Calculated properties

- Al$_{2}$Cu (I4/mcm), C16-type, sheared along [11$\bar{1}$] on the (011) plane, remaining stresses relaxed to zero: r2SCAN meta-GGA distance between the Cu-Al neighbours that the load stretches most (at 10.5% shear strain) 2.688 Å, distance between the Cu-Al neighbours that the load stretches most (at 14% shear strain) 2.744 Å, distance between the Cu-Al neighbours that the load stretches most (at 17.5% shear strain) 2.813 Å, distance between the Cu-Al neighbours that the load stretches most (at 21% shear strain) 2.886 Å, distance between the Cu-Al neighbours that the load stretches most (at 22.6% shear strain) 2.971 Å, distance between the Cu-Al neighbours that the load stretches most (at 24.5% shear strain) 3.076 Å